r²SCAN gives Ni1 Ru2 W1 in P4/mmm, no. 123 ([001] axis strained by +2%, remaining dimensions unchanged) (remark: doubtful: differences from other cells or methods may come from unequal k-meshes, smearings or other settings; without LO-TO splitting) a highest zone-center phonon of 225 cm⁻¹. AK13 gives Al5 In1 P3 Sb3 in P3m1, no. 156 a hole mass (harmonic mean over directions) of 0.318 m_e. r2SCAN+D4 predicts that Bi3 Br1 O4 in P4/mmm, no. 123 has a hole mass (harmonic mean over directions) of 3.103 m_e. CAM-B3LYP predicts that Cs1 Li1 Te2 Zn1 in P3m1, no. 156 has a computed band gap of 4.1 eV. LAK gives ordered Sc<sub>2</sub>In<sub>0.5</sub>Al<sub>0.5</sub> in Amm2, no. 38 a density of states within about 0.4 eV of the Fermi level of 1.027 states/eV per atom. PET-OMAD-S (machine-learned potential) predicts that Ir1 Sn1 Te4 in C2/m, no. 12 (+3% uniaxial strain parallel to [001]) (remark: without LO-TO splitting) has a highest zone-center phonon of 163 cm⁻¹. DFT-LDA gives calcite (CaCO<sub>3</sub>) (biaxially strained by +2.25% in the (10-10) plane) a computed band gap of 4.8 eV. WC predicts that Al4 Ir1 Pd3 in P4/mmm, no. 123 has a computed band gap of 0.0 eV.